Computed values

NbCoLaBaO$_6$ (P1) / HSE06 / max. abs. magnetic moment per Co atom (within atomic spheres) 2.64 Bohr magnetons
CaMn$_3$P$_4$O$_{14}$ (P2$_1$/c) / HSE06 / max. abs. magnetic moment per Mn atom (within atomic spheres) 4.28 Bohr magnetons
V$_2$CrScO$_6$ (P1) / HSE06 / max. abs. magnetic moment per Cr atom (within atomic spheres) 2.44 Bohr magnetons / max. abs. magnetic moment per V atom (within atomic spheres) 1.50 Bohr magnetons
Fe$_2$ZnF$_6$ (P2$_1$/c) / HSE06 / max. abs. magnetic moment per Fe atom (within atomic spheres) 3.45 Bohr magnetons
Sr$_5$Sb$_3$O (I4/mcm) / HSE06 / max. abs. magnetic moment per Sb atom (within atomic spheres) 0.21 Bohr magnetons
NiNbCs$_2$S$_4$ (Fddd) / HSE06 / max. abs. magnetic moment per Ni atom (within atomic spheres) 0.92 Bohr magnetons
Cs2TaCl6 (Fm-3m, No. 225) / HSE06 / max. abs. magnetic moment per Ta atom (within atomic spheres) 0.56 Bohr magnetons
CuRa$_2$PoO$_6$ (I4/mmm) / HSE06 / max. abs. magnetic moment per Cu atom (within atomic spheres) 0.72 Bohr magnetons